{"compound": "wurtzite CdSe", "system": "+2.25% shear strain between [0001] and [11-20]", "method": "bond-order (force field)", "strain energy [meV atom⁻¹]": 0.741, "shearing stress (τ) [GPa]": 0.411}
{"compound": "SnS3", "space_group": "P4/nmm, No. 129", "method": "r²SCAN", "incompressibility [GPa]": 42}
{"compound": "Ba3LaAu4", "space_group": "P4/mmm, No. 123", "method": "r²SCAN", "computed electronic band gap [eV]": 0.0}
{"compound": "Zr4Mg", "space_group": "C2/m, No. 12", "method": "PET-OMat-S (machine-learned potential)", "volume [Å³/atom]": 23}
{"compound": "SeOCl2", "space_group": "Pca21, No. 29", "method": "HSE06+D3", "computed electronic band gap [eV]": 4.7}
{"compound": "ZrNbFe2Ir2Ga2", "space_group": "P-4m2", "method": "GGA-PBEsol", "net magnetization [μB/atom]": 0.1}
{"compound": "ordered InAs0.25Sb0.75", "space_group": "Pc, No. 7", "method": "AM05", "remark": "doubtful: it includes the strain energy of another functional's geometry", "E_form [eV/atom]": -0.1}
{"compound": "AgZn5", "space_group": "Cmmm", "system": "-0.75% uniaxial strain along [010]", "method": "rev-vdW-DF2", "electronic density of states near the Fermi level (within about 0.2 eV) [states/eV per atom]": 0.301}